Computed values

W-for-Rh substitution at the Σ5 (310)[001] symmetric tilt grain boundary in RhAl of CsCl type, energetically preferred site, 0.84 nm² of boundary area per solute atom | r2SCAN | shortest W-Al distance from the solute: 2.68 Å | shortest W-Rh distance from the solute: 2.89 Å | Hirshfeld magnetic moment of the W solute: 0.00 μB | Voronoi volume of the W solute: 15.8 Å³
W in place of Cu at the Σ = 5 (310) symmetric tilt grain boundary (tilt axis [001]) in θ-CuAl2, energetically preferred site, 0.91 nm² of boundary area per solute atom | r2SCAN | shortest W-Al distance from the solute: 2.51 Å | shortest W-Cu distance from the solute: 2.75 Å | Voronoi volume of the W solute: 14.5 Å³